Formula & Space group & System & Theory & Defect formation energy [eV] \\
\hline
PbCd$_{4}$S$_{5}$ & C2/m, No. 12 & neutral S vacancy defect (next to 6 Cd), 30-atom cell, from the pure elements & PET-MAD-S 1.6 (machine-learned potential) & 3.34 \\
LiMnAs & P4/nmm, No. 129 & neutral Mn vacancy defect, 24-atom cell, from the pure elements & PET-OMat-S (machine-learned potential) & 0.54 \\